## Ru substituting for Al at the Σ5 (310)[001] symmetric tilt grain boundary in L1_2-Al3Sc, one solute atom per 1.06 nm²
RPBE results
remark: not checked against measurements
energy of the solute at its most stable segregation site minus that on a substitutional site in bulk Al3Sc: -1.41 eV